Calculated properties

Compound & System & Method & Remark & Relative stacking energy (AbC AcB set to zero) [meV per unit cell] \\
\hline
SnSSe (Se-Sn-S from the top) on ZrS$_{2}$ in the AbC CbA stacking & sites lettered from the bottom, anions in capitals, strained to a common lattice & HSE06-D3(BJ) on r2SCAN+rVV10 geometries & not checked against measurements; sensitive to the layer spacing, which this method didn't relax & 114.01 \\